crystal; space group; system; functional; result
AgZn₂AlSe₄; I4̄; face: (1 1 0); r2SCAN+rVV10; "surface energy of the most stable (110) termination 0.59 J/m²; work function Φ of the (110) surface (lowest-energy termination) 5.93 eV"
CdZn₃Se₄; P4̄3m; H interstitial; r2SCAN, against HSE06's band edges; "donor energy level below the bottom of the conduction band 0.47 eV; deepest defect transition level, from the nearer of the VBM and CBM 0.47 eV; acceptor ionization energy 1.63 eV; formation energy of H_i⁺ at the VBM 0.70 eV"
Pb2Ti3O8; C2/m; interstitial Br; the study of a defect (r2SCAN+rVV10, against HSE06's band edges); "formation energy of the defect with the Fermi level at mid-gap, under growth conditions that favour it 2.87 eV; interstitial E_f at E_F = E_g/2 (elemental chemical potential) 1.79 eV"
SrSiTeO₆; P312; -; DFT-r2SCAN; ε_elec from r2SCAN 3.14
La₇MnTa₈O₈N₁₆; P1; -; DFT-HSE06; calculated band-gap energy 2.2 eV
LaMg11Cd; C2/m; -; DFT-r2SCAN; E_form -0.1 eV per atom
Ca2Ni16Ga; R3m; -; DFT-r2SCAN; net magnetization 0.4 μB per atom
ThCr₂Ge₂C(112) surface; P4/mmm; -; r2SCAN+rVV10; surface energy 1.8 J/m²
Sc₂Au₂Tl(211) surface; P4/mbm; -; r2SCAN+rVV10; work function φ 3.9 eV
Zr9C4O2; P-3c1; (10-12) surface; DFT-r2SCAN; work function φ 3.0 eV
CsNaSe; P4/nmm; -; r2SCAN+rVV10; K_0 22 GPa
V₄InGaC₂(0001) surface; P6̄m2; -; DFT-r2SCAN; surface energy 1.6 J/m²
GaOF; Pmn2₁; -; G0W0@r2SCAN, before the exciton; calculated E_g (G0W0, no excitonic correction) 5.26 eV
CuGaTeSe; Cc; -; DFT-r2SCAN; volume per atom 24 Å^3/atom
SnGeTe2; Pm; interstitial Co; r2SCAN+rVV10, against HSE06's band edges; "acceptor ionization energy 0.05 eV; deepest defect transition level, from the nearer of the VBM and CBM 0.05 eV"
Ca₂Rh₂Sb; C2/c; -; DFT-r2SCAN; volume per atom 22 Å^3/atom